First-principles data

PET-OMat-S (machine-learned potential) gives RuCu8 (I4/mmm) a bulk modulus B of 154 GPa.
OFR2 gives orthorhombic Li2RhO3 (Immm, no. 71) (fixed Li2TaO3 cell) a calculated VBM–CBM gap of 0.00 eV.
r2SCAN gives tetragonal Sr2CrTaO6 (P4/mbm, no. 127) (remark: not the ground state) a strong-absorption onset (α = 10 μm⁻¹) of 3.289 eV, a reflectance at 589 nm of 16.24 %, a real refractive index (589 nm) of 2.350, a 589 nm extinction coefficient of 0.011, a real refractive index (193 nm) of 1.899 and a 193 nm extinction coefficient of 1.465.
r2SCAN predicts that MnAuZn6 (P4/mmm) (no spin) has a density of electronic states g(E) within roughly 0.4 eV on either side of the Fermi level of 0.634 states/eV per atom.